{"compound": "In₂BiSbO₄", "space_group": "P2/m", "method": "LDA", "remark": "doubtful: it includes the strain energy of another functional's geometry", "formation energy referenced to the R-3m phases of InBiO₂ and InSbO₂ [meV/atom]": -2.000}